Computed values

diffusion of the Ir self-interstitial along the coincidence interface of IrAl(110) with O-terminated α-quartz SiO2(0001), commensurate 10:6 interface supercell, rotated 0°, SiO2 strained 1.4%/-0.6% / DFT (r2SCAN) (remark: this method missed its lab check; an idealized interface; metastable, as the host can rebuild around the defect) / segregation energy referenced to the identical defect in bulk IrAl (negative values favor segregation): -6.78 eV
Σ3 (112)[1-10] symmetric tilt grain-boundary diffusion of the substitutional Cl–vacancy pair, vacancy on Ir sites, in CsCl-type IrAl / DFT (r2SCAN) (remark: not checked against measurements) / segregation energy referenced to the identical defect in bulk IrAl (negative values favor segregation): -1.58 eV